Calculated properties

[r²SCAN] tetragonal InIr₂Y₂ (space group P4/mbm, tetragonal): spin polarisation of the current, negative for the minority spin = 0.00 %, lowest plasma frequency of any direction = 3.05 eV, highest plasma frequency of any direction = 4.39 eV, resistivity times mean free path = 18.9 10⁻¹⁶ Ω m², resistivity times mean free path, along the best axis = 12.8 10⁻¹⁶ Ω m², resistivity times mean free path, along the worst axis = 24.8 10⁻¹⁶ Ω m²
[r2SCAN+rVV10] maslovite (PtBiTe): spin polarisation of the current, negative for the minority spin = 0.00 %, root-mean-square Fermi velocity = 5.74 10⁵ m/s, lowest plasma frequency of any direction = 3.91 eV, resistivity times mean free path = 19.5 10⁻¹⁶ Ω m², resistivity times mean free path, along the best axis = 19.5 10⁻¹⁶ Ω m², resistivity times mean free path, along the worst axis = 19.5 10⁻¹⁶ Ω m²
[r2SCAN+rVV10] rhombohedral Sn₂InS₄ (space group R3̄m, rhombohedral): spin polarisation of the current, negative for the minority spin = 0.00 %, root-mean-square Fermi velocity = 4.44 10⁵ m/s, lowest plasma frequency of any direction = 2.41 eV, resistivity times mean free path = 28.5 10⁻¹⁶ Ω m², resistivity times mean free path, along the best axis = 24.6 10⁻¹⁶ Ω m², resistivity times mean free path, along the worst axis = 41.8 10⁻¹⁶ Ω m²
[r²SCAN] tetragonal Ni₃Y₄Li (space group I4/mmm, tetragonal): spin polarisation of the current, negative for the minority spin = 0.00 %, lowest plasma frequency of any direction = 3.51 eV, highest plasma frequency of any direction = 4.23 eV, resistivity times mean free path = 13.5 10⁻¹⁶ Ω m², resistivity times mean free path, along the best axis = 12.4 10⁻¹⁶ Ω m², resistivity times mean free path, along the worst axis = 16.6 10⁻¹⁶ Ω m²